{"formula": "reaction Mo((CH3)3CN)2Cl2* → Mo((CH3)3CN)Cl2* + (CH3)3CN* on Mo(110) precovered with 2.3 (CH3)3CN per nm²", "case": "lateral cell area: 1.75 nm²", "xc": "harmonic transition-state theory on rev-vdW-DF2", "remark": "this method missed its lab check on clean surfaces' barriers; the barrier may be too high, as the path starts above the reactants' lowest state; may be too fast, as any rise to the separated fragments isn't counted", "log₁₀ of the reaction probability per gas-surface collision at 300 °C, without blocking by the layer": 0.0}
{"formula": "gas-phase ion-pair formation e⁻ + Co(CO)2(NO)(SMe2) → Co(CO)2(SMe2)⁺ + NO⁻ + e⁻", "xc": "PBE0-D3(BJ)//ωB97X-D3(BJ)", "remark": "not checked against measurements", "thermochemical reaction threshold ΔE(0 K) [eV]": 7.80}
{"formula": "beta-Si3N4", "case": "C atom occupying a Si lattice site neighboring a Hf atom occupying a Si lattice site (C_Si–Hf_Si), most stable geometry for each charge state", "xc": "r2SCAN meta-GGA", "remark": "not checked against measurements", "relaxation volume at charge +1, Fermi level at the top of the valence band [Å3]": 6.7, "defect relaxation volume in charge state +1 at EF = E_CBM [Å3]": 9.0}
{"formula": "GaP", "case": "O atom occupying a P lattice site neighboring a vacant Ga site (O_P–Va_Ga), charge 0, spin 1, about C3v symmetry, nucleus: Ga with 4 P at 2.36 to 2.37 Å, 4.65 Å from the atom with the most spin, mean of 3 alike", "xc": "r²SCAN on HSE06 geometries", "spin-up minus spin-down electron count in the atom's Voronoi cell [electrons]": -0.001}
{"formula": "Si0.5Ge0.5(100)-(2×1):Cl (one Cl per dimer atom)", "case": "etch step (*Si)2GeCl2 + HCl(g) → (*Si)GeCl3 + *SiH (HCl breaking the Ge-Si back bond; once the site has reacted with 1 HCl), cleavage of the 2.43 Å bond of the Ge initially coordinated by Cl at 2.17 and 2.19 Å and Si at 2.41 and 2.43 Å, cell area 1.22 nm²", "xc": "HSE06-D3(BJ)//r²SCAN+rVV10", "remark": "includes the strain of a crowded layer; its k-points omit Γ, so the gap may be too wide; one random arrangement of the alloy", "calculated gap between the highest occupied and lowest unoccupied levels of the thin slab before reaction, including surface states [eV]": 1.89, "vacuum-aligned HOMO level of the starting slab [eV]": -6.61, "energy of the lowest unoccupied state of the initial slab, referenced to vacuum [eV]": -4.72, "calculated thin-slab band gap including surface states at the transition state [eV]": 1.06, "calculated Eg of the thin slab with adsorbed products, surface states included [eV]": 2.00}
{"formula": "In-doped antipolar orthorhombic Pbca ZrO2 with 6.25% In on the cation sites and 1.56% charge-compensating O vacancies on the O sites", "case": "in-plane lattice fixed to the polar phase's (001) plane at -2% biaxial strain, most stable orientation of this phase, one Zr30In2O63 special quasirandom structure", "xc": "r²SCAN+rVV10", "In effective coordination number": 6.3, "mean In bond length [angstrom]": 2.185, "Zr effective coordination number": 6.7, "mean Zr bond length [angstrom]": 2.146, "O effective coordination number": 3.4, "mean O bond length [angstrom]": 2.146}
{"formula": "amorphous Ru80P20 with one added Na atom", "case": "initially placed in the largest voids and relaxed, averaged over sites", "xc": "PBEsol on r²SCAN geometries", "remark": "not checked against measurements; a learned potential made the glass; other atoms move most in some hops", "E_sol at the TS of the minimum-barrier hop (vs. bulk Na) [eV]": 4.17}
{"formula": "a-GaZnO (Ga:Zn = 1:1)", "case": "O atom (bonded to 2 Ga and 2 Zn; 3.56 Å from the defect) at an O vacancy holding two H (charge +2; as one H on metal and a hydroxyl; the missing O was bonded to 2 Ga and 1 Zn; nearest metals Ga at 1.7 Å, Ga at 1.9 Å, Zn at 2.3 Å, Zn at 2.7 Å and Ga at 3.4 Å)", "xc": "HSE06 on r²SCAN geometries", "remark": "such values missed their lab check; a learned potential made the glass", "C_Q(¹⁷O) [MHz]": 2.12}
{"formula": "hexagonal TaSi2", "sg": "P6222", "case": "Nb_i diffusion", "xc": "PBEsol on r²SCAN geometries", "remark": "not checked against measurements", "migration energy along [001] [eV]": 0.96, "Em (3D) [eV]": 1.12, "transition-state solution energy of Nb, highest saddle, vs. elemental bulk Nb [eV]": 6.35}
{"formula": "CH3CH2CCHCCHCH* dissociation into CHCHCCHC* and C2H5* on the Co/Si-terminated CoSi2(110) surface", "xc": "optB88-vdW//rev-vdW-DF2", "remark": "the same calculation in rev-vdW-DF2 missed its lab check", "transition-state energy relative to the adsorbed reactant [eV]": 1.47}
{"formula": "surface reaction SiH2Cl2* → SiHCl2* + H* over NiSi(111) (Ni/Si termination) at a Me-amd coverage of 1.9 per nm²", "case": "1.54 nm² cell, Me-amd: N,N'-dimethylacetamidinate", "xc": "optB88-vdW//rev-vdW-DF2", "remark": "the same calculation in rev-vdW-DF2 missed its lab check on clean surfaces' barriers; the barrier may be too high, as the path starts above the reactants' lowest state; the layer rearranges into a higher form than its reference, and a lower one may exist; the search may have missed a lower arrangement of the layer; the saddle is mainly another motion than the bond's breaking; the clean surface's cell may differ in width", "ΔETS relative to the clean surface (gas-phase reference for both) [eV]": 0.04}
{"formula": "aqueous-phase reaction SiH3-SiH3 + OH⁻ (Si–Si cleavage, Si cluster model)", "case": "etchant 1 mol dm⁻³, 1 additional explicit solvent water, associative mechanism", "xc": "ωB97M-V/C-PCM//B3LYP-D4", "remark": "this method missed its lab check; the change with temperature is unreliable; with so few waters the barrier may be far off", "log10 k (Eyring, per bond, k in s⁻¹, 80 °C, 1 M etchant)": 7.5}
{"formula": "single Au atom adsorbed on clean InP(110)", "xc": "transition-state theory on r²SCAN+rVV10", "remark": "this method missed its lab check on barriers", "adatom hop rate per path along the second-easiest diffusion direction at 25 °C [s⁻¹]": 0.00014, "adatom hop rate per path along the second-easiest diffusion direction at 100 °C [s⁻¹]": 0.25, "adatom hop rate per path along the second-easiest diffusion direction at 250 °C [s⁻¹]": 1200, "adatom hop rate per path along the second-easiest diffusion direction at 400 °C [s⁻¹]": 140000}
{"formula": "hexagonal 4H-SiC(0001) with one OH per top-layer Si", "case": "ordered monolayer of the aminosilane C16H21NSi (O-H* + R-SiMe2(NMe2) → O-SiMe2R* + HNMe2, R = biphenyl-4-yl), molecular coverage 2.04 nm⁻², 1 per periodic cell", "xc": "optB88-vdW on rev-vdW-DF2 geometries", "remark": "not checked against measurements; on the hexagonally stacked one of this polytype's two terraces; the reference surface relaxed to a lower form", "per-molecule reaction energy ΔEr (from the uncoated surface and gaseous reactant, ΔEr < 0 favorable) [eV]": -1.07}
{"formula": "a-InGaO (In:Ga = 1:1)", "case": "Ga atom (bonded to 3 O and 1 H; to 4 O without the defect; 1.76 Å from the defect) at an O vacancy holding one H (charge +1; as H on metal; the missing O was bonded to 1 In and 2 Ga; nearest metals Ga at 1.9 Å, Ga at 1.9 Å, In at 2.4 Å, In at 3.4 Å and Ga at 3.5 Å)", "xc": "LAK on r²SCAN geometries", "remark": "such values missed their lab check; a learned potential made the glass", "C_Q(⁷¹Ga) [MHz]": 29.7}
{"formula": "cubic TiN", "sg": "Fm-3m", "case": "Ni replacing Ti at the metal-centered coherent twin boundary (cations on the twin plane), (111),", "xc": "r2SCAN meta-GGA", "remark": "not checked against measurements", "segregation energy at the site closest to the fault plane (negative = bound) [eV]": 0.141, "E_seg at the most stable site near the fault, negative for binding [eV]": -0.019, "Δγ per 1% of sites (dilute random solution estimate) [mJ/m²]": 1.3}
{"formula": "CH3NC(CH2)NCH2 adsorbed on Al/Cu-terminated θ-CuAl2(101)", "xc": "r²SCAN+rVV10//rev-vdW-DF2", "remark": "the same calculation in rev-vdW-DF2 missed its lab check", "formation energy (gas-phase references: CH4, NH3, H2) [eV]": 4.48}
{"formula": "cubic C", "sg": "Fd-3m", "case": "substitutional S impurity neighboring a substitutional S impurity (S_C–S_C), most stable geometry for each charge state", "xc": "DD-r²SCAN", "(1+/0) charge transition level above the VBM [eV]": 3.33, "pressure dependence of the (+1/0) level above EV, d(ET − EV)/dP [meV/GPa]": 1, "pressure dependence of the (+1/0) level depth below EC, d(EC − ET)/dP [meV/GPa]": 4}
{"formula": "bare (0001) surface of α-Al2O3", "case": "C atom (bonded to O and Co; C-O 1.14 Å, C-Co 1.78 Å; one of 3 alike) of intact adsorbed dicobalt hexacarbonyl tert-butylacetylene, coverage = 0.73/nm2", "xc": "r²SCAN ΔSCF on r²SCAN+rVV10 geometries", "remark": "not checked against measurements; a bond of the surface opens; less sure, as electrons probably drifted into a level that the hole pulls down", "core-level C 1s binding-energy shift (relative to C bonded to O and Co in gaseous CCTBA, a mean over 6 such atoms) [eV]": -0.08, "final-state (screening) part of the C 1s shift (relative to C bonded to O and Co in gaseous CCTBA, a mean over 6 such atoms) [eV]": -0.89}
{"formula": "hydroxylated m-HfO2(001) with 7.6 bridging OH/nm²", "case": "band of the O-H stretch of hydrogen-bonded OH bonded to two Hf (the 3rd highest in wavenumber of 3 such; one mode per cell) at the reacting site before the step O-H* + (O)2HfCl2* → (O)3HfCl* + HCl (earlier: HfCl4 binds at O-H and loses Cl as HCl, then the grafted group loses Cl as HCl to another O-H; one surface proton had also moved), A_cell = 1.1 nm²", "xc": "r²SCAN+rVV10", "avg. bond length (stretching bonds) [angstrom]": 1.001, "Cartesian IFC between the bonded atoms in the bond direction [eV/Å²]": 31.9, "H···O hydrogen bond distance [angstrom]": 1.66}
{"formula": "reduced-density amorphous InGaZnO4 (ρ = 5.53 g cm⁻³)", "case": "O atom (bonded to 2 In and 1 Ga; 3.79 Å from the defect) at an O vacancy with one H 2.5 Å away (charge -1; as H on metal; the missing O was bonded to 4 In; the metals nearest to the vacant site are In at 1.9 Å, In at 2.0 Å, In at 2.5 Å, In at 2.7 Å and Ga at 3.6 Å)", "xc": "r2SCAN meta-GGA", "remark": "not checked against measurements; a learned potential made the glass; metals trap two of the electrons, and in HSE06 such forms are almost never as stable as charge +1; includes a lasting rearrangement of the glass; without the cell's charged background, about 0.2 eV higher per unit of positive charge; with the core hole its sign may differ", "initial-state ΔBE(O 1s) vs. the O mean in the defect-free film [eV]": 0.22, "initial-state O 1s core-level binding energy shift relative to the same atom in the defect-free structure [eV]": 0.07}
{"formula": "aqueous cleavage of the Al-O bond of Al(OH)2(H2O)-OSi(OH)3 (a cluster model of a silicate of Al) by acid hydrolysis with H3O⁺", "case": "with 3 extra water molecules treated explicitly, 1 mol L⁻¹ etchant, via hydrolysis", "xc": "LC-ωPBE-D3(BJ)/SMD//B3LYP-D4", "remark": "this method missed its lab check; includes the metal's uptake of water; the metal may hold too few waters; forms with a further bridge, which can be much lower, were left out", "ΔG(separated reactants → reactant complex) at 25 °C [kJ mol⁻¹]": -18.3, "Gibbs energy ΔG of the post-reactive complex relative to the reactants at infinite separation (25 °C) [kJ mol⁻¹]": 6.5}
{"formula": "gas-phase dissociative electron attachment e⁻ + Sn(Me-amd)2 → Sn(Me-amd) + Me-amd⁻", "case": "Me-amd: N,N'-dimethylacetamidinato", "xc": "ωB97M-V//ωB97X-D3(BJ)", "remark": "not checked against measurements", "thermochemical reaction threshold ΔE(0 K) [eV]": 1.43}
{"formula": "Y2Si2O7 in non-crystalline form", "case": "one N2 molecule, most stable site in a single supercell, center 2.47 Å from the nearest unperturbed host atom, shortest guest–host distance d(N–O) = 2.54 Å, static", "xc": "r²SCAN+rVV10", "remark": "a learned potential made the glass", "harmonic wavenumber ν̃ of the highest-frequency guest mode in a rigid glass matrix [cm^-1]": 2470, "2nd highest harmonic vibrational wavenumber of the guest in the rigid glass [cm^-1]": 270, "harmonic wavenumber ν̃ of the 3rd highest guest mode in a rigid glass matrix [cm^-1]": 240, "4th highest harmonic frequency of the guest (host atoms fixed) [cm^-1]": 220, "5th highest harmonic frequency of the guest (host atoms fixed) [cm^-1]": 180, "6th highest harmonic frequency of the guest (host atoms fixed) [cm^-1]": 150}
{"formula": "W(CO)6(ads) on clean Ti(0001)", "case": "molecular adsorption, coverage 0.84 nm⁻²", "xc": "r²SCAN+rVV10", "remark": "may include a change of the slab's magnetic state; the slab's magnetism is unchecked; the slab's magnetism is probably much exaggerated", "shortest W(adsorbate)-Ti(surface) bond length [angstrom]": 2.71, "shortest O(adsorbate)-Ti(surface) bond length [angstrom]": 1.99, "shortest C(adsorbate)-Ti(surface) bond length [angstrom]": 2.05, "maximum change in C–O bond length upon adsorption [angstrom]": 0.308, "maximum change in W–C bond length upon adsorption [angstrom]": 0.232}
{"formula": "a free-standing (011) film of 8 cation layers cut from polar orthorhombic (Pca21) Hf0.5Zr0.5O2", "case": "polar axis c, Hf and Zr in alternate planes, with 3 HCl taken up on each face per 37 Å² cell", "xc": "r²SCAN on r²SCAN+rVV10 geometries", "remark": "not checked against measurements; includes the effect of the field from its faces' net charge; it may have no barrier to the lower form; only metastable", "surface excess energy per unit area relative to the parent crystal and gaseous HCl at 0 K, averaged over both sides [J m⁻²]": -0.058, "E − E_ref (ref.: bulk monoclinic P21/c with isolated HCl at 0 K) [meV per cation]": 37.5}
{"formula": "a-InZnO (In:Zn = 1:2)", "case": "O atom (bonded to 4 Zn at 1.93 to 2.03 Å), undefected host, quenched structure no. 3", "xc": "HSE06 on r²SCAN geometries", "remark": "such values missed their lab check; a learned potential made the glass", "C_Q(¹⁷O) [MHz]": 1.23}
{"formula": "trigonal Ni2Al3", "sg": "P-3m1", "case": "Ag diffusion via vacancies, Ni-site substitutional–vacancy pair, vacancy also on the Ni site", "xc": "r2SCAN meta-GGA", "Ag magnetic moment at the saddle point [μB]": 0, "V_rel (saddle point) [Å3]": 10.7, "d_min(Ag-Al) at the TS [angstrom]": 2.51, "d_min(Ag-Ni) at the TS [angstrom]": 2.73}
{"formula": "the reaction AlHI* → AlI* + H* on Al/Cu-terminated η2-CuAl(001) (axes b < c < a)", "xc": "rev-vdW-DF2", "remark": "this method puts whole depositions too far uphill", "ΔE_rxn (species adsorbed separately) [eV]": 0.15}
{"formula": "O_i defect in amorphous In-Ga-Zn oxide, cation ratio In:Ga:Zn = 5:1:3", "xc": "HISS", "remark": "a learned potential made the glass; not checked against measurements, and a related check on crystals missed", "standard deviation over sites of the Fermi level at which charge states 0 and -2 have equal formation energy [eV]": 0.13}
{"formula": "cubic SrF2", "sg": "Fm-3m", "case": "fluorite, sheared on the (111) plane in the [11-2] direction, all other stresses relaxed to zero", "xc": "r2SCAN meta-GGA", "remark": "past the first instability in r2SCAN", "E_strain at shear strain γ = 24.5% [meV atom⁻¹]": 113.1, "E_strain at shear strain γ = 28% [meV atom⁻¹]": 146.3, "E_strain at shear strain γ = 31.5% [meV atom⁻¹]": 179.4, "E_strain at shear strain γ = 32.4% [meV atom⁻¹]": 187.1, "E_strain at shear strain γ = 33.2% [meV atom⁻¹]": 192.6, "E_strain at shear strain γ = 35% [meV atom⁻¹]": 201.0}
{"formula": "Si–Si bond scission by HF2⁻ in water for the silicon model cluster SiF3–SiH2F", "case": "3 additional explicit waters, etchant concentration 1 mol/L, associative mechanism, alternative to the lowest-energy path located", "xc": "ωB97M-V/SMD//B3LYP-D4", "remark": "this method missed its lab check", "activation free energy at 25 °C (largest rise from the reactants or any earlier minimum) [kJ mol⁻¹]": 61.8}